rock-salt MgSe (Fm-3m), Sn substituting for Se, 1 in 27 / r²SCAN+D3(BJ) (remark: doubtful: it includes the strain energy of another functional's geometry) / ΔE_sub: 5.24 eV
YbHg2 (P6/mmm), tantalum-for-ytterbium substitution, 1/12 substitution / PET-OMat-S (machine-learned potential) / ΔE_sub: 3.21 eV